Simulation summary

MgCd₃Te₄ in R3m, rhombohedral, As_Te center (site 1 of 4), 6.25% As-doped by r2SCAN+rVV10 (remark: doubtful) => net spin magnetic moment per cell 0.484 Bohr magnetons, maximum local spin moment 0.082 Bohr magnetons
In₂GaAlO₆ in R3, rhombohedral, Cd_Ga center, 1 out of 4 by PBEsol => net spin magnetic moment per cell 1 Bohr magnetons, maximum local spin moment 0.096 Bohr magnetons
ScSi₂TaO₈ in I4̄m2, tetragonal, Sb_Si center (site 1 of 2), 1 out of 6 by LDA (remark: doubtful) => net spin magnetic moment per cell 0.000 Bohr magnetons, maximum local spin moment 0.000 Bohr magnetons
Ga₄SnSiO₁₀ in Amm2, orthorhombic, N_O center (site 2 of 6), 3.33% N-doped by r2SCAN => net spin magnetic moment per cell 1 Bohr magnetons, maximum local spin moment 0.612 Bohr magnetons